K2PdCu2Cl8 [C2/m] was studied in DFT-PBEsol, where its mean atomic volume equals 23.9 A^3/atom.